Computed values

r²SCAN+rVV10 run on clean W(110), pentakis(dimethylamido)tantalum adsorbed on a full inhibitor layer of butanethiol (bound by BuSH → C4H9* + S* + ½ H2; 2.7 per nm²), less one molecule per cell,, lateral cell area: 1.48 nm² (remark: the inhibitors move aside, over an unknown barrier) finished: nearest-neighbour distance from the molecule's H to surface W = 2.35 Å, precursor Ta height above the top non-hydrogen atom of the undisturbed layer = 1.2 Å, q_Bader of the adsorbed molecule = -0.02 e